DFT (PBEsol) predicts that V(Ti)^{×} in N3NbTaTi [#143] (36-atom cell, from the pure elements) has a defect formation enthalpy ΔHf of 6.49 eV.